## TiV2RuN4 [P-3m1]
SevenNet-0 (machine-learned potential) results
arithmetic mean of the Voigt and Reuss shear moduli: 79.26 GPa
VRH Young's modulus: 219.1 GPa
elastic constant C11: 470.1 GPa
elastic constant C12: 243.8 GPa
elastic constant C13: 209.5 GPa
elastic constant C33: 522.7 GPa

## Pb8SSe6Te [Cmmm]
r²SCAN+rVV10 results
calculated smallest valence-to-conduction band gap at the same k-point: 0.591 eV

## Ti2AgAl3 [#65]
vdW-DF3-opt1 results
density of electronic states g(E) within roughly 0.2 eV on either side of the Fermi level: 0.528 states/eV per atom

## Al2S2IBr [#8]
PET-OMat-S+D3(BJ) (machine-learned potential) results
enthalpy of formation: -1.1 eV per atom

## Ba2Ag2S2Se [#12], +3% biaxial strain in (001), no Poisson relaxation
N12 results
strain energy per atom: 13.04 meV per atom
average of the two in-plane principal stresses (tension taken as positive): 2.506 GPa

## MoNi5 [#65]
OFR2 results
remark: doubtful: it includes the strain energy of another functional's geometry
enthalpy of formation: 0.0 eV per atom

## Sn3Pb3Si2 [#156], (0001) in-plane biaxial strain of -0.5%
PET-OMat-S (machine-learned potential) results
remark: without LO-TO splitting
highest-frequency Γ mode without LO–TO splitting: 391 cm^-1

## AgSn2Br5 [#15]
M06-SX results
calculated smallest valence-to-conduction band gap at the same k-point: 3.642 eV

## Ba2Se5S [#5]
r²SCAN+D3(BJ) results
remark: doubtful
orientationally averaged electronic relative permittivity ε_r,∞: 5.515
static refractive index n(0) averaged over directions: 2.348

## c-boron nitride, +2% strain along [001], no Poisson relaxation
HSE06 results
calculated E_gap: 5.7 eV
measured: unstrained BN (zincblende, F-43m): band gap = 6.4 eV (300 K)

## LaPbO2Br [#107]
PBEsol results
elastic-constant Debye temperature T_D: 208.9 K

## MgCdZnTe3 [#44]
PBEsol results
remark: doubtful
static dielectric constant: 10

## Ba2TaO4 [#139], external pressure of 2 GPa
r²SCAN+D3(BJ) results
density of electronic states g(E) within roughly 0.2 eV on either side of the Fermi level: 0.292 states/eV per atom

## Mg4SnS4Te [#160], using the Cd4SnS4Te cell parameters
PET-OMat-S (machine-learned potential) results
remark: without LO-TO splitting
highest-frequency Γ mode without LO–TO splitting: 305 cm^-1

## stannite Cu2ZnSiTe4 [I-42m]
r²SCAN+D4+SOC results
volume per atom: 26 Å^3/atom

## AlB2-type yttrium diboride [#191]
HSE06 results
density of electronic states g(E) within roughly 0.4 eV on either side of the Fermi level: 0.239 states/eV per atom

## SrIrAs [#194]
HSE06 results
K_0: 91 GPa

## CsRb2TaTe4 [#121]
optB88-vdW results
volume per atom: 44 Å^3/atom

## cubic Laves phase LaCo2
HSE06 results
remark: without LO-TO splitting
highest-frequency Γ mode without LO–TO splitting: 180 cm^-1

## CsAuMnTe2 [#67]
LDA results
remark: not the ground state; doubtful: it includes the strain energy of another functional's geometry
enthalpy of formation: -0.2 eV per atom

## SnCd2Te3 [#31]
HSE06 results
calculated E_gap: 1.9 eV

## K2PdPt2Te4 [Fmmm]
HLE17 results
directionally averaged hole effective mass (harmonic mean): 0.884 m_e

## Mg6LaHf [P4/mmm]
HISS results
density of electronic states g(E) within roughly 0.2 eV on either side of the Fermi level: 0.444 states/eV per atom

## titanium monosulfide (TiS) [#194]
r²SCAN+rVV10 results
Fermi velocity averaged over the Fermi surface: 2.765 10⁵ m/s

## Ga5Al3N8 [#160]
HSE06 results
calculated E_gap: 3.5 eV

## ScZrN [#187]
r²SCAN results
volume per atom: 16 Å^3/atom

## A15 V3Sn, (001) in-plane biaxial strain of -0.5%
r²SCAN results
density of electronic states g(E) within roughly 0.2 eV on either side of the Fermi level: 1.400 states/eV per atom
strain energy per atom: 0.780 meV per atom
average of the two in-plane principal stresses (tension taken as positive): -1.480 GPa

## Mg4SSe3 [#221], external pressure of 6 GPa
LDA (VWN) results
calculated E_gap: 1.9 eV

## CsK2Bi [#225]
HSE06 results
calculated smallest valence-to-conduction band gap at the same k-point: 0.926 eV

## SrCuSi [P63/mmc]
HISS results
volume per atom: 23 Å^3/atom

## Al2Sn4O11 [#2]
r²SCAN+D3(BJ) results
effective mass of electrons: 0.31 m_e

## PdAuCuIn [Pmmm]
MS-B86bl results
enthalpy of formation: -0.3 eV per atom